Computed values

r²SCAN ΔSCF on HSE06 geometries predicts that an N atom (bonded to 1 Al at 1.87 Å and 3 Ga at 1.92 to 1.95 Å; 3.1 Å from the defect's centre; 3.9 Å into the Al0.25Ga0.75N from the interface at the metal face (0001) of Al0.25Ga0.75N) at a Ga dangling bond (backed by three N) with Si in place of the Ga (charge +1; spin moment 1 μB; 0.8 Å into the Al0.25Ga0.75N from the interface at the metal face (0001) of Al0.25Ga0.75N) in a stack of SiO$_{2}$/Al$_{0.25}$Ga$_{0.75}$N (polar faces) (remark: atoms' shifts narrowly missed their lab check; one small model of the interface; the mean of any spin-split line) has a N 1s XPS chemical shift relative to the average binding energy inside defect-free Al$_{0.25}$Ga$_{0.75}$N of 0.43 eV.